Computed values

hybrid DFT (HSE06) gives Ti2IrSi5 (C222) a density of states within about 0.2 eV of the Fermi energy of 0.359 states/eV per atom.
rVV10 predicts that Sn3C (R-3m) has a density of states within about 0.2 eV of the Fermi energy of 0.393 states/eV per atom.
DFT (PBEsol) predicts that HfPtNiAl (F-43m) has a density of states within about 0.2 eV of the Fermi energy of 0.623 states/eV per atom, an average Fermi velocity of 4.443 10⁵ m/s, an intraband plasma frequency ωp (isotropic average) of 4.776 eV and a direction-averaged ρλ of 10.18 10⁻¹⁶ Ω m².
DFT (PBEsol) gives ordered Mg0.5Cd0.5PtIn (P-4m2) (+2% (001) biaxial strain, out-of-plane dimension fixed) a density of states within about 0.2 eV of the Fermi energy of 0.422 states/eV per atom and an average in-plane normal stress (+ tensile, − compressive) of 3.784 GPa.
DFT (PBEsol) predicts that BaMgZnGa2 (I-4m2) (ε_[110] = +2%, uniaxial) has a density of states within about 0.2 eV of the Fermi energy of 0.457 states/eV per atom, an energy difference ΔE with respect to the unstrained lattice of 1.889 meV/atom and a σ (uniaxial, tension positive) of 1.252 GPa.
DFT (LDA) gives NiAs-type scandium monotelluride a density of states within about 0.2 eV of the Fermi energy of 0.782 states/eV per atom.
r²SCAN-L predicts that Zr3S4Te2 (P-3m1) (+1% (0001) biaxial strain, out-of-plane dimension fixed) has a density of states within about 0.2 eV of the Fermi energy of 0.189 states/eV per atom.
DFT (PBEsol) predicts that NiAg2Cu3 (P2/m) has a density of states within about 0.2 eV of the Fermi energy of 0.427 states/eV per atom, a G_Hill of 46.80 GPa, a modulus of elasticity (Hill average) of 127.5 GPa, a polycrystalline Poisson's ratio ν (Hill average) of 0.362, a longitudinal sound velocity vl (polycrystalline) of 4.673 km s⁻¹ and a polycrystalline transverse sound velocity of 2.171 km s⁻¹.
r²SCAN+SOC gives CuAuSn (I4/mmm) (+0.5% biaxial strain in the (001) plane) a density of states within about 0.2 eV of the Fermi energy of 0.286 states/eV per atom, an energy difference ΔE with respect to the unstrained lattice of 0.387 meV/atom and an average in-plane normal stress (+ tensile, − compressive) of 0.562 GPa.
optB88-vdW predicts that Cu2IrAg (Pmmm) (fixed Ru2IrAg cell) has a density of states within about 0.2 eV of the Fermi energy of 0.896 states/eV per atom and an average Fermi velocity of 3.487 10⁵ m/s.
hybrid DFT (HSE06) predicts that BaCa2Zn2 (Cmmm) has a density of states within about 0.2 eV of the Fermi energy of 0.660 states/eV per atom, a G_Hill of 12.27 GPa, a modulus of elasticity (Hill average) of 30.71 GPa, a polycrystalline Poisson's ratio ν (Hill average) of 0.251, a longitudinal sound velocity vl (polycrystalline) of 3.336 km s⁻¹ and a polycrystalline transverse sound velocity of 1.924 km s⁻¹.
LAK predicts that Y4P3Se (I4/mmm) has a density of states within about 0.2 eV of the Fermi energy of 0.210 states/eV per atom.
hybrid DFT (HSE06) predicts that SrAg2Ga (R-3m) (+1.6% uniaxial strain along [1-100]) has a density of states within about 0.2 eV of the Fermi energy of 0.458 states/eV per atom, an average Fermi velocity of 7.211 10⁵ m/s, an energy difference ΔE with respect to the unstrained lattice of 2.284 meV/atom and a σ (uniaxial, tension positive) of 1.607 GPa.
LAK predicts that Pt3Cu5 (R-3m) (remark: doubtful) has a density of states within about 0.2 eV of the Fermi energy of 0.415 states/eV per atom.
PBEsol+U+SOC gives europium dicarbide (I4/mmm) (remark: doubtful: the result may owe much to the strain of another method's geometry) a density of states within about 0.2 eV of the Fermi energy of 0.615 states/eV per atom and a largest atomic spin magnetic moment of 6.499 μB.
r²SCAN+SOC predicts that OsPdBi (F-43m) has a density of states within about 0.2 eV of the Fermi energy of 0.613 states/eV per atom and an average Fermi velocity of 4.980 10⁵ m/s.
M11-L predicts that TaMo8 (I4/mmm) (under 1.5 GPa pressure) has a density of states within about 0.2 eV of the Fermi energy of 0.450 states/eV per atom.
HSE03 predicts that ordered Ge1.5Si1.5C (R3m) has a density of states within about 0.2 eV of the Fermi energy of 0.107 states/eV per atom.
r²SCAN-L predicts that ZnSi (P2_1/m) has a density of states within about 0.2 eV of the Fermi energy of 0.202 states/eV per atom.
hybrid DFT (HSE06) gives InGa4PBi4 (R3m) a density of states within about 0.2 eV of the Fermi energy of 0.081 states/eV per atom.
hybrid DFT (HSE06) gives AuSnIn2 (Pm) (remark: doubtful: it relaxed to a cell whose proportions differ from the given one's by over 8%) a density of states within about 0.2 eV of the Fermi energy of 0.307 states/eV per atom and an average Fermi velocity of 8.881 10⁵ m/s.
SCAN predicts that β-MgAgSb (P4/nmm) has a density of states within about 0.2 eV of the Fermi energy of 0.116 states/eV per atom.
PBEsol+D3(BJ) gives titanium(II) selenide (P6_3/mmc) (ε_[0001] = -0.5%, uniaxial) a density of states within about 0.2 eV of the Fermi energy of 0.511 states/eV per atom, an average Fermi velocity of 2.567 10⁵ m/s, an energy difference ΔE with respect to the unstrained lattice of 0.272 meV/atom and a σ (uniaxial, tension positive) of -1.124 GPa.
HISS gives MnIn (P6/mmm) a density of states within about 0.2 eV of the Fermi energy of 0.349 states/eV per atom, a spin polarisation of the electronic states near the Fermi level of -14.33 % and a largest atomic spin magnetic moment of 4.438 μB.